Simulation summary

Hf on Al's site next to a vacancy of O in θ-Al2O3 (C2/m) (charge 0, spin 1/2, on the Al site with 6 O at a mean 1.93 Å and the O site with 3 Al at a mean 1.79 Å, about Cs symmetry, nucleus: O with 2 Al at 1.75 to 1.89 Å and 1 Hf at 2.07 Å, 2.07 Å from the atom with the most spin, mean of 2 alike) was studied in PBEsol on HSE06 geometries (remark: the sign means little, as η is near 1), where its quadrupole coupling eQVzz/h of ¹⁷O equals -2.19 MHz.
Substitutional La on the Zr site neighboring a vacancy on the O sublattice in baddeleyite (ZrO₂) (charge -2, spin 1/2, on the O site with 3 Zr at a mean 2.09 Å, about C1 symmetry, nucleus: O with 3 Zr at 2.06 to 2.14 Å, 3.72 Å from the atom with the most spin) was studied in r2SCAN on HSE06 geometries, where its quadrupole coupling eQVzz/h of ¹⁷O equals 0.68 MHz and its net spin on the atom (in its Voronoi cell) equals 0.049 electrons.
Within r2SCAN on HSE06 geometries, substitutional N on the O site neighboring substitutional Sc on the Hf site in monoclinic HfO₂ (P2₁/c, No. 14) (charge -1, spin 1/2, on the O site with 4 Hf at a mean 2.20 Å, about C1 symmetry, nucleus: O with 3 Hf at 2.04 to 2.16 Å, 2.78 Å from the atom with the most spin) (remark: this charge is never the stable one) is found to have a quadrupole coupling eQVzz/h of ¹⁷O of -0.54 MHz and a net spin on the atom (in its Voronoi cell) of 0.036 electrons.